First-principles data

| Compound | Space group | Case | Functional | C-C bond distance at the defect site [Å] |
|---|---|---|---|---|
| 3C-carborundum | F-43m, cubic | C self-interstitial (C$_\text{i}$), 3C polytype, charge +1, D2 but nearly D2d symmetry | PBEsol at r2SCAN's lattice | 1.321 |